Computed values

Ni9Al2Si in P4/mmm (at 4.5 GPa) was studied in r2SCAN, where its change in volume equals -1.990 %.

Within r2SCAN, V5W2Cr in I4/mmm (at 3 GPa) is found to have a change in volume of -1.250 %.

In₃Al₂B₂N₇ in I4mm (under 6 GPa pressure) was studied in r2SCAN, where its change in volume equals -4.344 %.

Within HSE06, Ca₄Zr₃O₁₀ in I4/mmm (under 4 GPa pressure) is found to have a change in volume of -2.458 %.

TaAg₈ in I4/mmm (under 8 GPa pressure) was studied in r2SCAN, where its change in volume equals -5.873 %.

arsenic(III) chloride in R3̄ (under 6 GPa pressure) was studied in HSE06+D3, where its change in volume equals -34.67 %.

cinnabar (mercury sulfide) (under 1.5 GPa pressure) was studied in HSE06+D3, where its change in volume equals -7.911 %.

Within PBEsol, Ti₂Co₄CuRh in P4/mmm (under 7.5 GPa pressure) is found to have a change in volume of -3.069 %.

Cd6S5Te in R3 (at 4.5 GPa) was studied in HSE06, where its change in volume equals -6.844 %.

TiC in P63/mmc (at 6 GPa) was studied in r2SCAN, where its change in volume equals -2.377 %.

Within r2SCAN, Ti₂Rh in I4/mmm (under 5 GPa pressure) is found to have a change in volume of -2.714 %.

Sc₄RhAu₂Ga in R3̄m (under 3 GPa pressure) was studied in r2SCAN, where its change in volume equals -2.462 %.

Within HSE06+D3, CS₁₄ in R3̄m (under 4 GPa pressure) is found to have a change in volume of -23.47 %.

Within r2SCAN, In₂Ga₅As₅Sb₂ in R3m (under 4 GPa pressure) is found to have a change in volume of -5.621 %.

Hf3Ge2 in P4/mbm (at 7.5 GPa) was studied in r2SCAN, where its change in volume equals -4.760 %.

Within r2SCAN, Pb2ZnGe2O7 in P-421m (at 9 GPa) is found to have a change in volume of -9.620 %.

HfTi₅C₄ in P3m1 (under 12 GPa pressure) was studied in r2SCAN, where its change in volume equals -6.826 %.

Pt₄Pd₅ in I4/mmm (under 4 GPa pressure) was studied in r2SCAN, where its change in volume equals -1.749 %.

Within r2SCAN, In3Al2P3As2 in R3m (at 2 GPa) is found to have a change in volume of -2.620 %.

Within PBEsol, manganese dihydride in I4/mmm (under 10 GPa pressure) (remark: not the ground state) is found to have a change in volume of -11.47 %.

Within r2SCAN, AgPt₇ in R3̄m (under 2.5 GPa pressure) is found to have a change in volume of -0.998 %.

Co₄Fe₃Ni in P4̄m2 (under 12 GPa pressure) was studied in PBEsol, where its change in volume equals -4.883 %.

Within r2SCAN+rVV10, Bi₃SbTe₆ in R3̄m (under 2 GPa pressure) is found to have a change in volume of -5.302 %.

Within PBEsol, Ni₅Co₂Sn in I4/mmm (under 5 GPa pressure) is found to have a change in volume of -2.290 %.

AuAlTeSe in P4mm (at 4 GPa) was studied in r2SCAN, where its change in volume equals -4.699 %.

Within r2SCAN, La4Ag3Au in P4/mmm (at 1 GPa) is found to have a change in volume of -1.642 %.

Within r2SCAN, MgSnBi₂ in I4̄2d (under 6 GPa pressure) is found to have a change in volume of -12.32 %.

RbErS2 in R-3m (at 4 GPa) was studied in PBEsol, where its change in volume equals -7.315 %.

Ag₂CuIn in P3m1 (under 16 GPa pressure) was studied in r2SCAN, where its change in volume equals -11.78 %.

Cr₄Al₂SiC in P6̄m2 (under 6 GPa pressure) was studied in PBEsol, where its change in volume equals -3.486 %.

Within r2SCAN, NbW₇ in P4/mmm (under 8 GPa pressure) is found to have a change in volume of -2.509 %.

NiCo₂Ge₂ in P4/mbm (under 20 GPa pressure) was studied in r2SCAN, where its change in volume equals -8.031 %.